Computed values

Within HSE06, GeNBr (No. 29) is found to have a calculated smallest valence-to-conduction band separation at the same k-point of 4.01 eV.